Calculated properties

According to r2SCAN meta-GGA, NbVC (space group P3m1) has a density of states N(E) averaged over approximately EF ± 0.2 eV of 0.406 states/eV per atom and a Fermi velocity averaged over the Fermi surface of 2.709 10⁵ m/s.

At the LDA (VWN) level, CsTiICl2 (space group P4/mmm) (-0.75% uniaxial strain along [100]) shows a density of states N(E) averaged over approximately EF ± 0.2 eV of 0.849 states/eV per atom, a spin polarization ratio near the Fermi energy of 99.16 % and a maximum local spin moment of 1.522 Bohr magnetons.